Ni-Ag-In compound NiAgIn<sub>4</sub> (P4/mmm), neutral missing indium atom (v<sub>In</sub>), supercell size: 24 atoms, reference: pure elements; r²SCAN+rVV10 (remark: doubtful); defect formation energy 1.48 eV
Hf-Cu-Zn compound HfCuZn (P-6m2), (11-20) face, film thickness 10.7 Å; HSE06 hybrid DFT; work function 4.38 eV
TlSnCl<sub>3</sub> (thallium tin chloride) (P-1), indium on the tin site (In<sub>Sn</sub>), on 1 of 6 sublattice sites; TM; net spin moment of the cell 1 μB; largest spin moment on one atom 0.369 μB
Li<sub>8</sub>IrO<sub>6</sub> (lithium iridium oxide) (R-3); OFR2; density of states within about 0.4 eV of the Fermi level 0.329 states/eV per atom; spin polarisation near the Fermi level -44.36 %; largest spin moment on one atom 0.598 μB